First-principles data

Task: estimate the r2SCAN meta-GGA result for Pd diffusion by exchange with a vacancy in AuAl2 (gold dialuminide) in Fm-3m (substituting for Al, as a complex with a vacant Al site).
Answer: Bader charge of Pd in the lowest-energy configuration -0.94 e, magnetic moment of Pd in the lowest-energy state 0 Bohr magnetons, ground-state relaxation volume -3.7 Å³, minimum Pd-Al distance in the ground state 2.65 Å and minimum Pd-Au distance in the ground state 2.92 Å

Task: estimate the r2SCAN on r2SCAN+rVV10 geometries result for a surface Pd atom (bonded to 9 Pd, and to F of the adsorbate; level with the adsorbate-free surface's top heavy atom; one of 3 alike) beside the adsorbed product of the step WF6 → WF5* + F* on pristine palladium (111) substrate (surface coverage 0.95 nm⁻²) (remark: the product may have lower forms).
Answer: atoms-in-molecules (AIM) charge on Pd in the ground state 0.15 e and final-state Bader charge of Pd, including the core-hole charge 0.30 e

Q: What does r2SCAN meta-GGA give for interstitial Pd diffusion in MoC (molybdenum monocarbide) in P-6m2?
A: The q_Bader(Pd) at the transition state is -0.37 e, the Pd magnetic moment at the saddle point is 0 Bohr magnetons, the relaxation volume ΔV_rel at the transition state is 21.1 Å³, the closest Pd-C contact in the saddle-point configuration is 2.05 Å and the closest Pd-Mo contact in the saddle-point configuration is 2.33 Å.